Simulation summary

Formula  System  Theory  Remark  Result
the transition state for diffusion of F into the Al-terminated NiAl(100) surface  the most weakly bound atom of an adsorbed layer of 4.5 F atoms/nm² (3 per cell), with the others left on the surface, between its most stable site up to 2.15 Å deep and that 2.15 to 4.3 Å deep  rev-vdW-DF2  -  height of F above the clean surface's top atoms -3.82 Å; distance from F to the nearest Al 1.81 Å; distance from F to the nearest Ni 2.01 Å; distance from F to the nearest other F of the layer 6.75 Å; Bader charge of F -1.01 e
Ru(10-11) with subsurface interstitial F  energetically most favourable site up to 2.15 Å into the slab, at 1.5 F atoms per square nanometre  rev-vdW-DF2  -  height of F above the clean surface's top atoms -2.46 Å; distance from F to the nearest Ru 1.93 Å; Bader charge of F -0.69 e
the transition state for diffusion of F into the Si-terminated IrSi(011) surface  axes b < a < c, 1.3 F atoms/nm², between its most stable site on the surface and that up to 2.15 Å deep  rev-vdW-DF2  the saddle leads to a state with a displaced host atom  height of F above the clean surface's top atoms -1.01 Å; distance from F to the nearest Si 1.81 Å; distance from F to the nearest Ir 2.15 Å; Bader charge of F -0.81 e
subsurface F interstitial in TiSi(210) (Si/Ti termination)  axes b < c < a, 1.0 F atoms/nm², most stable site 2.15 to 4.3 Å deep  rev-vdW-DF2  -  height of F above the clean surface's top atoms -4.08 Å; distance from F to the nearest Ti 2.09 Å; distance from F to the nearest Si 2.49 Å; Bader charge of F -0.88 e
subsurface interstitial F under the Si-terminated NiSi2(111) surface  the most weakly bound atom of an adsorbed layer of 9.8 F atoms/nm² (5 per cell), with the others left on the surface, most stable site 2.58 to 5.16 Å deep  rev-vdW-DF2  -  height of F above the clean surface's top atoms -5.43 Å; distance from F to the nearest Si 2.32 Å; distance from F to the nearest Ni 2.73 Å; distance from F to the nearest other F of the layer 7.34 Å; Bader charge of F -0.90 e